We ran PET-OMat-S (machine-learned potential) on tungsten(VI) oxide (P-42<sub>1</sub>m) (-2.4% uniaxial strain along [001], other dimensions held) (remark: doubtful) and found that its strain energy per atom is 15.59 meV/atom and its uniaxial stress (tension positive) is -14.47 GPa.
When sodium trichloride (R-3m) (-0.5% uniaxial strain along [1-100]) is calculated with PBEsol, the strain energy per atom is -0.056 meV/atom and the uniaxial stress (tension positive) is -0.015 GPa.
When PdInF<sub>6</sub> (P-1) (+1.2% uniaxial strain along [100]) is calculated with r²SCAN, the strain energy per atom is -0.098 meV/atom and the uniaxial stress (tension positive) is 0.317 GPa.
We ran PET-OMat-S (machine-learned potential) on Co<sub>4</sub>NiCu<sub>5</sub> (Cm) (-1.2% biaxial strain in the (100) plane) and found that its strain energy per atom is 2.960 meV/atom and its ⟨σ<sub>∥</sub>⟩ (tension positive) is -3.492 GPa.
When hcp aluminum (+1.6% uniaxial strain along [0001]) is calculated with LDA (remark: doubtful: the k-mesh, or the interpolation on it, may be too coarse), the strain energy per atom is 2.475 meV/atom and the uniaxial stress (tension positive) is 2.469 GPa.
When SrZnBiF (P4/nmm) (+1% biaxial strain in the (001) plane) is calculated with SevenNet-l3i5 (machine-learned potential), the strain energy per atom is 0.985 meV/atom and the ⟨σ<sub>∥</sub>⟩ (tension positive) is 0.642 GPa.
We ran r²SCAN on ordered Hg<sub>0.4</sub>Zn<sub>0.6</sub>Te (I-4m2) (+3% biaxial strain in the (001) plane, other dimensions held) and found that its strain energy per atom is 15.75 meV/atom and its ⟨σ<sub>∥</sub>⟩ (tension positive) is 2.570 GPa.
When Ti<sub>3</sub>MoC<sub>3</sub>N (R3m) (-2.25% biaxial strain in the (10-10) plane, other dimensions held) is calculated with PET-MAD-S 1.6 (machine-learned potential), the strain energy per atom is 20.91 meV/atom and the ⟨σ<sub>∥</sub>⟩ (tension positive) is -15.54 GPa.
When Zr<sub>2</sub>Nb<sub>2</sub>Ta<sub>4</sub>SiGe<sub>3</sub> (I4mm) (-0.8% uniaxial strain along [001]) is calculated with PET-OMAD-S (machine-learned potential), the strain energy per atom is 1.085 meV/atom and the uniaxial stress (tension positive) is -2.419 GPa.
We ran SevenNet-0 (machine-learned potential) on TlCrF<sub>6</sub> (R-3) (+1.5% biaxial strain in the (0001) plane) and found that its strain energy per atom is 0.389 meV/atom and its ⟨σ<sub>∥</sub>⟩ (tension positive) is 0.266 GPa.
We ran PET-MAD-S 1.6 (machine-learned potential) on PoSe<sub>3</sub> (Im-3m) (+2.25% biaxial strain in the (001) plane) and found that its strain energy per atom is 9.439 meV/atom and its ⟨σ<sub>∥</sub>⟩ (tension positive) is 2.499 GPa.
When C<sub>2</sub>I<sub>4</sub>O<sub>2</sub>Pt<sub>2</sub> (C2/c) (-0.75% biaxial strain in the (001) plane) is calculated with rVV10, the strain energy per atom is 0.120 meV/atom and the ⟨σ<sub>∥</sub>⟩ (tension positive) is -0.088 GPa.
When ZnCdHg4S2Se4 (Cm) (+4.5% biaxial strain in the (100) plane) is calculated with PBEsol, the strain energy per atom is 24.52 meV/atom and the ⟨σ<sub>∥</sub>⟩ (tension positive) is 3.345 GPa.
When LaSO (Cmce) (-3.6% biaxial strain in the (010) plane) is calculated with PBEsol, the strain energy per atom is 27.93 meV/atom and the ⟨σ<sub>∥</sub>⟩ (tension positive) is -6.725 GPa.
When FeCo<sub>8</sub> (I4/mmm) (-1.6% uniaxial strain along [100]) is calculated with PET-OMat-S (machine-learned potential), the strain energy per atom is 2.174 meV/atom and the uniaxial stress (tension positive) is -4.079 GPa.
When SrAg<sub>2</sub>Si<sub>2</sub> (I4/mmm) (-2% biaxial strain in the (001) plane) is calculated with PET-OMAD-S (machine-learned potential), the strain energy per atom is 5.504 meV/atom and the ⟨σ<sub>∥</sub>⟩ (tension positive) is -2.454 GPa.
We ran PET-OMAD-S (machine-learned potential) on Ag<sub>2</sub>CdGeTe<sub>4</sub> (I-42m) (-1.5% uniaxial strain along [100]) and found that its strain energy per atom is 0.594 meV/atom and its uniaxial stress (tension positive) is -0.397 GPa.
When UPtSn (P-62m) (+1.5% uniaxial strain along [1-100]) is calculated with PET-OMat-S (machine-learned potential), the strain energy per atom is 1.145 meV/atom and the uniaxial stress (tension positive) is 1.117 GPa.
When Al<sub>2</sub>TaNbO<sub>8</sub> (Cm) (-3% biaxial strain in the (100) plane) is calculated with r²SCAN, the strain energy per atom is 25.30 meV/atom and the ⟨σ<sub>∥</sub>⟩ (tension positive) is -11.45 GPa.
When ditantalum nitride (P-31m) (+1.5% biaxial strain in the (0001) plane) is calculated with PET-OMat-S (machine-learned potential), the strain energy per atom is 7.294 meV/atom and the ⟨σ<sub>∥</sub>⟩ (tension positive) is 5.613 GPa.
When Cd2Hg2Te3S (P1) (-2% uniaxial strain along [001]) is calculated with r²SCAN, the strain energy per atom is 0.990 meV/atom and the uniaxial stress (tension positive) is -0.443 GPa.
We ran LDA on Zn<sub>2</sub>Hg<sub>2</sub>SSe<sub>3</sub> (P3m1) (+2.4% biaxial strain in the (0001) plane, other dimensions held) and found that its strain energy per atom is 12.81 meV/atom and its ⟨σ<sub>∥</sub>⟩ (tension positive) is 3.456 GPa.
When β-HgS (F-43m) (+1.5% biaxial strain in the (001) plane) is calculated with HSE06 (remark: doubtful: the k-mesh, or the interpolation on it, may be too coarse), the strain energy per atom is 2.493 meV/atom and the ⟨σ<sub>∥</sub>⟩ (tension positive) is 0.897 GPa.
When tantalum arsenide (I4<sub>1</sub>md) (-1% uniaxial strain along [100]) is calculated with HSE06, the strain energy per atom is 1.298 meV/atom and the uniaxial stress (tension positive) is -2.415 GPa.